formula, symmetry, case, method, result
Li7Nb12O24, "P-1, triclinic", -, GGA-PBEsol, bulk elastic modulus 120 GPa
MgZnGe, "P63/mmc, hexagonal", -, HSE, density of states within about 0.2 eV of the Fermi energy 0.117 states/eV per atom
Pd2Cu13, P-1, +3% biaxial strain in the (001) plane, GGA-PBEsol, density of states within about 0.4 eV of the Fermi energy 0.316 states/eV per atom; strain energy per atom 11.44 meV/atom; direction-averaged in-plane stress σ_ip (positive for tension) 4.333 GPa
VPtAl, "P63/mmc, hexagonal", -, MACE-MPA-0 (machine-learned potential), E_f -0.66 eV per atom
Mg3Hg3S4Te2, P3m1, -, r²SCAN, density 5.351 g/cm^3; mean nearest-neighbour distance 2.568 Å; a-axis length 4.266 Å; lattice parameter c 20.83 Å; mean Mg-site bond distance (CN = 4) 2.571 Å
ULa2O6, "P-3m1, trigonal", -, LDA+U, electron effective mass m* 5.06 mₑ
Mo4AgGeC2, "P-6m2, hexagonal", -, GGA-PBEsol, density of states within about 0.2 eV of the Fermi energy 0.547 states/eV per atom; Voigt–Reuss–Hill shear modulus 83.73 GPa; Young's modulus (Voigt–Reuss–Hill average) 221.9 GPa; elastic stiffness constant C11 334.6 GPa; elastic stiffness constant C12 123.1 GPa; elastic stiffness constant C13 170.2 GPa
Ag8Cd, "I4/mmm, tetragonal", -, HSE, E_f -0.03 eV per atom